DFT results

When the reaction SbH3(g) → SbH2* + H* (dissociative adsorption) at the two atoms of one dimer (bare Ge and bare Ge) on clean Ge(001)-2×1 (2.56 nm² cell) is calculated with transition-state theory on HSE06-D3(BJ)//r2SCAN+rVV10 (remark: r2SCAN+rVV10 missed its lab check on barriers; a barrierless path may exist), the log10 of the reaction rate per free site in s⁻¹ from the gas at 1 Torr and 400 °C is 4.4, the log10 of the reaction rate per free site in s⁻¹ from the gas at 1 Torr and 500 °C is 4.2, the log10 of the surface reaction rate constant in s⁻¹, starting from the adsorbed state, at 300 °C is 6.6, the log10 of the surface reaction rate constant in s⁻¹, starting from the adsorbed state, at 400 °C is 7.5 and the log10 of the surface reaction rate constant in s⁻¹, starting from the adsorbed state, at 500 °C is 8.1.